Simulation summary

Compound; Symmetry; Theory; Result
Be2Mg3Se4Te; Imm2, orthorhombic; r2SCAN; conduction-band effective mass 0.41 mₑ
ClN; Fm-3m, cubic; LDA; "DOS within ~0.2 eV of E_F 0.554 states/eV per atom; average band velocity magnitude at E_F 11.55 10⁵ m/s"